Simulation summary

At the transition-state theory on RPBE with r²SCAN+rVV10's prefactor level, a single Bi adatom on Pt(100) (remark: the same calculation in r2SCAN+rVV10 missed its lab check on barriers) shows a k_hop per path along the easiest direction (T = 25 °C) of 0.00019 s⁻¹, a k_hop per path along the easiest direction (T = 100 °C) of 0.31 s⁻¹, a k_hop per path along the easiest direction (T = 250 °C) of 1400 s⁻¹ and a k_hop per path along the easiest direction (T = 400 °C) of 150000 s⁻¹.
At the transition-state theory on PBEsol level, a single Si adatom on Ir(110) (remark: the same calculation in r2SCAN+rVV10 missed its lab check on barriers) shows a k_hop per path along the easiest direction (T = 25 °C) of 3.2e+06 s⁻¹, a k_hop per path along the easiest direction (T = 100 °C) of 4.9e+07 s⁻¹, a k_hop per path along the easiest direction (T = 250 °C) of 1.1e+09 s⁻¹ and a k_hop per path along the easiest direction (T = 400 °C) of 6.1e+09 s⁻¹.